EtSH adsorbed on Si(111), with one OH on each top Si atom, coverage 0.87 per nm², intact
functional: HSE06-D3//r²SCAN+rVV10
remark: not checked against measurements; an idealized termination
binding energy to the surface (negative if bound): -0.58 eV